{"compound": "CrBiO₃", "space_group": "R3m", "method": "r²SCAN+U", "effective mass of holes in the a–b plane [mₑ]": 2.7, "hole mass parallel to the c-axis [mₑ]": 3.9}